Simulation summary

Q: What does r2SCAN give for Mg on B's site next to S on N's site in BN in F-43m (charge 0) (remark: such values missed their lab check, which had only other elements)?
A: The B 1s ΔBE (initial state, defective minus perfect crystal, 3-atom average at 2.4 Å from the defect center) is -0.07 eV, the B 1s ΔBE (initial state, defective minus perfect crystal, 2-atom average at 2.7 Å from the defect center) is -0.21 eV and the B 1s ΔBE (initial state, defective minus perfect crystal, 3-atom average at 3.0 Å from the defect center) is 0.13 eV.